DFT results

an extra V atom in amorphous Ta4N, relaxed from the largest voids, mean over sites by PBEsol on r2SCAN geometries (remark: not checked against measurements; a learned potential made the glass) → solution energy (against bulk V) -0.11 eV
added In atom in a-Zr2Al2O7, q = +3 e, Fermi level in mid-gap, arithmetic mean over the global-minimum sites of the cells by r2SCAN+rVV10 on r2SCAN geometries (remark: not checked against measurements; a learned potential made the glass) → solution energy (against bulk In) 0.28 eV, solution energy (against a free In atom) -2.37 eV
Os-Al compound OsAl (Pm-3m), nickel substitutional on aluminum, chemical potentials bounded by the elemental phases or spontaneous vacancy formation, competing compounds not considered by optB86b-vdW on r2SCAN geometries (remark: not checked against measurements) → solution energy (Os-rich, Ni from bulk Ni) 0.65 eV, solution energy (Al-rich, Ni from bulk Ni) 1.39 eV
zirconium silicide (ZrSi2) (Cmcm), carbon trapped by the silicon vacancy, the lowest of the inequivalent Si sites, C next to 2 Si, including the vacancy's formation, C taken from diamond, removed Si referred to the pure element by r²SCAN (remark: not checked against measurements) → solution energy (without zero-point energy) 1.97 eV
titanium silicide (TiSi2) (Cmcm), yttrium substitutional on titanium by r²SCAN (remark: not checked against measurements) → solution energy (against bulk Y and bulk Ti) 1.26 eV
niobium carbide (NbC) (Fm-3m), zinc substitutional on niobium by r²SCAN (remark: not checked against measurements) → solution energy (against bulk Zn and bulk Nb) 3.83 eV
Nb (Im-3m), substitutional yttrium by PBEsol on r2SCAN geometries (remark: not checked against measurements) → solution energy (against bulk Y) 1.50 eV
ruthenium silicide (RuSi) (Pm-3m), sodium substitutional on ruthenium, chemical potentials bounded by the elemental phases or spontaneous vacancy formation, competing compounds not considered by r²SCAN (remark: not checked against measurements) → solution energy (Ru-rich, Na from bulk Na) 3.20 eV, solution energy (Si-rich, Na from bulk Na) 2.93 eV
rhodium silicide (RhSi) (Pnma), iodine trapped by the silicon vacancy, I coordinated by 6 Rh and 4 Si, vacancy formation energy included, I from HI releasing H2, removed Si referenced to elemental Si by r2SCAN+rVV10 on rescaled r2SCAN geometries (remark: not checked against measurements) → solution energy (without zero-point energy) 3.60 eV, solution energy (with zero-point energy from r2SCAN) 3.63 eV
single interstitial Mg atom in a-SiOCN:H with 11% H, q = +1 e, Fermi level in mid-gap, arithmetic mean over the global-minimum sites of the cells by DD-PBE0 on r2SCAN geometries (remark: not checked against measurements; the glass is a bond-switching model; charge or spin leaves the guest in some cells; the glass settled further in some cells) → solution energy (against a free Mg atom) -1.40 eV
added Ir atom in a-SrTiO3, q = +1 e, Fermi level in mid-gap, arithmetic mean over the global-minimum sites of the cells by DD-PBE0 on r2SCAN geometries (remark: not checked against measurements; a learned potential made the glass) → solution energy (against a free Ir atom) -4.56 eV
zirconium boride (ZrB2) (P6/mmm), germanium interstitial defect by PBEsol on r2SCAN geometries (remark: not checked against measurements; may not be converged with the cell's size; it pushes an atom of B off its site) → solution energy (against bulk Ge) 8.50 eV
tantalum nitride (TaN) (P-62m), sulfur trapped by the tantalum vacancy, energetically most favorable Ta site, S adjacent to 1 Ta and 3 N, including the cost of creating the vacancy, H2S as S source with H2 as by-product, elemental Ta reference by PBEsol on rescaled r2SCAN geometries (remark: not checked against measurements) → solution energy (without zero-point energy) 5.13 eV, solution energy (with zero-point energy from r2SCAN) 5.04 eV
zirconium nitride (ZrN) (Fm-3m), gallium substitutional on nitrogen by PBEsol on r2SCAN geometries (remark: not checked against measurements) → solution energy (against bulk Ga and N2) 6.62 eV
added Bi atom in a-NbN, initial guess: largest voids, structure relaxed, mean across sites by PBEsol on r2SCAN geometries (remark: not checked against measurements; a learned potential made the glass; the glass settled further at some sites) → solution energy (against bulk Bi) 2.22 eV
Cu-Al compound CuAl2 (I4/mcm), bismuth substitutional on copper by r²SCAN (remark: not checked against measurements) → solution energy (against bulk Bi and bulk Cu) 3.70 eV
NiSi2 (Fm-3m), Zn on Si's site, rich limits set by the pure elements or spontaneous vacancies, ignoring other compounds by RPBE on r2SCAN geometries (remark: not checked against measurements) → solution energy (Ni-rich, Zn from bulk Zn) -0.75 eV, solution energy (Si-rich, Zn from bulk Zn) -0.28 eV
NbSi2 (P6222), Cd on Si's site by optB86b-vdW on r2SCAN geometries (remark: not checked against measurements) → solution energy (against bulk Cd and bulk Si) 2.06 eV
titanium aluminum carbide (Ti2AlC) (P6_3/mmc), antimony interstitial defect by r²SCAN (remark: not checked against measurements; it pushes an atom of Al off its site) → solution energy (against bulk Sb) 0.03 eV
organosilica glass (SiCOH) with equimolar CH3 and Si (model composition Si22C22O33H66), one NO molecule, site of lowest insertion energy in one supercell, nearest atom of the unperturbed glass 1.07 Å from its center, tightest contact O–H 2.72 Å by r2SCAN on r2SCAN+rVV10 geometries (remark: not checked against measurements; the glass is a bond-switching model; the search can miss sites where the gas takes an electron or reacts) → solution energy (from the free gas, negative if bound) -0.08 eV
extra Rh atom in organosilicate glass (SiCOH) with CH2 as a quarter of its bridges, q = -1 e, Fermi level in mid-gap, arithmetic mean over the global-minimum sites of the cells by DD-PBE0 on r2SCAN geometries (remark: not checked against measurements; the glass is a bond-switching model) → solution energy (against a free Rh atom) 0.42 eV
extra Mg atom in amorphous SiOₓ with x = 1.75, q = +1 e, Fermi level in mid-gap, arithmetic mean over the global-minimum sites of the cells by HSE06 on r2SCAN geometries (remark: not checked against measurements; the glass is a bond-switching model) → solution energy (against a free Mg atom) -0.03 eV
Ni-Al compound Ni2Al3 (P-3m1), sodium substitutional on nickel by optB86b-vdW on r2SCAN geometries (remark: not checked against measurements) → solution energy (against bulk Na and bulk Ni) 3.98 eV
W (Pm-3n), substitutional calcium, lowest-energy inequivalent site by r²SCAN (remark: not checked against measurements) → solution energy (against bulk Ca) 3.95 eV
titanium silicide (TiSi) (Pnma), sulfur interstitial defect, ground-state configuration, S adjacent to 4 Ti and 4 Si, S2 gas as the S reservoir by r²SCAN (remark: not checked against measurements) → solution energy (without zero-point energy) 2.43 eV, solution energy (with zero-point energy) 2.47 eV
molybdenum nitride (MoN) (Pnma), rhenium substitutional on molybdenum, chemical potentials bounded by the elemental phases or spontaneous vacancy formation, competing compounds not considered by optB86b-vdW on r2SCAN geometries (remark: not checked against measurements; the perfect host can distort, which makes this less sure) → solution energy (Mo-rich, Re from bulk Re) 1.37 eV, solution energy (N-rich, Re from bulk Re) 0.29 eV
Mo-Al compound Mo3Al (Pm-3n), nickel substitutional on aluminum by RPBE on r2SCAN geometries (remark: not checked against measurements) → solution energy (against bulk Ni and bulk Al) 1.09 eV
vanadium nitride (VN) (P-6m2), platinum substitutional on vanadium, chemical potentials bounded by the elemental phases or spontaneous vacancy formation, competing compounds not considered by PBEsol on r2SCAN geometries (remark: not checked against measurements) → solution energy (V-rich, Pt from bulk Pt) 6.08 eV, solution energy (N-rich, Pt from bulk Pt) 3.32 eV
Ta4N5 (I4/m), Rh on N's site, the lowest of the inequivalent sites, rich limits set by the pure elements or spontaneous vacancies, ignoring other compounds by RPBE on r2SCAN geometries (remark: not checked against measurements) → solution energy (Ta-rich, Rh from bulk Rh) 1.15 eV, solution energy (N-rich, Rh from bulk Rh) 2.56 eV
added Mo atom in a-Sc2O3, q = +1 e, Fermi level in mid-gap, arithmetic mean over the global-minimum sites of the cells by r2SCAN+rVV10 on r2SCAN geometries (remark: not checked against measurements; a learned potential made the glass; charge or spin leaves the guest in some cells) → solution energy (against bulk Mo) 2.37 eV, solution energy (against a free Mo atom) -3.62 eV
a-TiO2, one N2 molecule, site of lowest insertion energy in one supercell, nearest atom of the unperturbed glass 2.07 Å from its center, tightest contact N–Ti 2.43 Å by rev-vdW-DF2 on r2SCAN+rVV10 geometries (remark: not checked against measurements; a learned potential made the glass) → solution energy (from the free gas, negative if bound) 1.31 eV
W2C (P-31m), Fe on W's site by RPBE on r2SCAN geometries (remark: not checked against measurements) → solution energy (against bulk Fe and bulk W) 0.46 eV